First-principles data

Crystal; System; Theory; Remark; Result
an antiparallel bilayer of ZrSe2 on GaSe in AbbA CbA stacking; sites lettered from the bottom, anions in capitals, strained to a common lattice; optB86b-vdW; not checked against measurements; "VBM relative to the vacuum level above -5.743 eV; conduction-band minimum (CBM) measured from the upper-surface vacuum level -5.329 eV"
parallel-stacked bilayer BN (Ab Bc registry); under a vertical pressure of 8 GPa, sites lettered from the bottom, anions in capitals; HSE06 on r²SCAN+rVV10 geometries; not checked against measurements; "valence band edge E_v(K) relative to the vacuum above the top surface -6.414 eV; contribution of layer 1 from the bottom to the valence band maximum 100 %; contribution of layer 2 from the bottom to the valence band maximum 0.00 %; M-point conduction-band minimum (CBM) measured from the upper-surface vacuum level -0.745 eV; layer 1 character of the conduction-band minimum (bottom layer = 1) 32 %; layer 2 character of the conduction-band minimum (bottom layer = 1) 68 %"
monolayer ZrSe2 on a polar monolayer of α-In2Se3-type Ga2Se3; 1×1 on 1×1 cells, the polar layer strained to fit, the polar layer's dipole towards ZrSe2, which lies on its fourfold side; rev-vdW-DF2 with spin-orbit coupling; "not checked against measurements; rough, as the gap is nearly or fully closed"; "E_VBM − E_vac(top) at 0.28 of the way from Γ to M -5.363 eV; contribution of layer 1 from the bottom to the valence band maximum 100 %; contribution of layer 2 from the bottom to the valence band maximum 0.00 %; M-point conduction-band minimum (CBM) measured from the upper-surface vacuum level -5.368 eV; layer 1 character of the conduction-band minimum (bottom layer = 1) 2 %; layer 2 character of the conduction-band minimum (bottom layer = 1) 98 %"
4-layer WSe2 with AbA CaC BcB CbC stacking; sites lettered from the bottom, anions in capitals; optB86b-vdW; not checked against measurements; "VBM relative to the vacuum level above -5.030 eV; conduction-band minimum (CBM) measured from the upper-surface vacuum level -3.931 eV"
a bilayer of H-WSTe (S-W-Te from the bottom) on WSe2 in AbA CbC stacking; sites lettered from the bottom, anions in capitals, strained to a common lattice; HSE06 on r²SCAN+rVV10 geometries; not checked against measurements; "energy of the valence band top at the Gamma point measured from the vacuum level above -3.931 eV; contribution of layer 1 from the bottom to the valence band maximum 62 %; contribution of layer 2 from the bottom to the valence band maximum 38 %; E_C − E_vac,top at 0.56 of the Γ→K path -2.851 eV; layer 1 character of the conduction-band minimum (bottom layer = 1) 2 %; layer 2 character of the conduction-band minimum (bottom layer = 1) 98 %"
5-layer stack of MoS2 in AbA BcB CaC AcA CbC stacking; sites lettered from the bottom, anions in capitals; DFT (LDA); not checked against measurements; "VBM relative to the vacuum level above -5.523 eV; conduction-band minimum (CBM) measured from the upper-surface vacuum level -4.735 eV"
two-dimensional GeSe monolayer with the SnS-type lattice; at -2% strain along the armchair axis with the other axis held, relaxed from a polar start; r²SCAN+rVV10; not checked against measurements; "valence band maximum relative to the vacuum above (at 0.78 of the way from Γ to X) -4.799 eV; E_C − E_vac,top at 0.80 of the Γ→Y path -3.378 eV"
an α-In2Se3-type monolayer of Ga2Se3; at -2% biaxial strain, relaxed from a polar start, fourfold metal below and sixfold above; DFT (r2SCAN); not checked against measurements; "VBM relative to the vacuum level above -6.203 eV; conduction-band minimum (CBM) measured from the upper-surface vacuum level -4.793 eV"
a bilayer of α-In2Se3-type In2S3 (fourfold side down) on α-In2Se3-type In2S3 (fourfold side up) in AcBbA CbBaC stacking; sites lettered from the bottom, anions in capitals; optB86b-vdW; "not checked against measurements; a layer's own planes slip at some shifts, so it may keep its form only by symmetry"; "VBM relative to the vacuum level above -7.154 eV; conduction-band minimum (CBM) measured from the upper-surface vacuum level -6.232 eV"
a parallel bilayer of SnS2 on ZrS2 in AbC BcA stacking; sites lettered from the bottom, anions in capitals, strained to a common lattice; optB86b-vdW; not checked against measurements; "VBM relative to the vacuum level above -6.631 eV; conduction-band minimum (CBM) measured from the upper-surface vacuum level -5.589 eV"
two-dimensional GeS monolayer with the SnS-type lattice; at +2% strain along the zigzag axis with the other axis held, relaxed from a polar start; r²SCAN+rVV10; not checked against measurements; "energy of the valence band top at the Gamma point measured from the vacuum level above -5.340 eV; E_C − E_vac,top at 0.77 of the Γ→Y path -3.289 eV"
a 5-layer stack of WS2 in AbA BcB CbC AcA CaC stacking; sites lettered from the bottom, anions in capitals; DFT (LDA); not checked against measurements; "VBM relative to the vacuum level above -5.231 eV; conduction-band minimum (CBM) measured from the upper-surface vacuum level -4.296 eV"
antiparallel bilayer SnSe2 with AbC AcB stacking; at +4% biaxial strain, sites lettered from the bottom, anions in capitals; r²SCAN+rVV10; not checked against measurements; "valence band edge E_v relative to the upper vacuum level (at fractional position 0.41 along the line from Γ to K) -6.422 eV; contribution of layer 1 from the bottom to the valence band maximum 50 %; contribution of layer 2 from the bottom to the valence band maximum 50 %; M-point conduction-band minimum (CBM) measured from the upper-surface vacuum level -5.501 eV; layer 1 character of the conduction-band minimum (bottom layer = 1) 32 %; layer 2 character of the conduction-band minimum (bottom layer = 1) 68 %"
a parallel bilayer of InSe in AbbA BccB stacking; at -4% biaxial strain, sites lettered from the bottom, anions in capitals; HSE06 on r²SCAN+rVV10 geometries; not checked against measurements; "valence band edge E_v relative to the upper vacuum level (at fractional position 0.21 along the line from Γ to K) -6.430 eV; contribution of layer 1 from the bottom to the valence band maximum 50 %; contribution of layer 2 from the bottom to the valence band maximum 50 %; E_CBM at Γ w.r.t. the vacuum above the top surface -3.833 eV; layer 1 character of the conduction-band minimum (bottom layer = 1) 50 %; layer 2 character of the conduction-band minimum (bottom layer = 1) 50 %"
single-layer SnS with the SnS structure; at +1% biaxial strain, relaxed from a polar start; r²SCAN+rVV10; not checked against measurements; "energy of the valence band top at the Gamma point measured from the vacuum level above -4.991 eV; E_C − E_vac,top at 0.80 of the Γ→Y path -3.061 eV"
stack of MoSe2, MoSe2 and WSe2 (bottom to top) in AbA CaC BcB stacking; sites lettered from the bottom, anions in capitals, strained to a common lattice; rev-vdW-DF2; not checked against measurements; "VBM relative to the vacuum level above -5.155 eV; conduction-band minimum (CBM) measured from the upper-surface vacuum level -4.098 eV"